First-principles data

formula  symmetry  theory  calculated electronic band gap [eV]
KLuTe4  P4/nbm  r²SCANh  0.50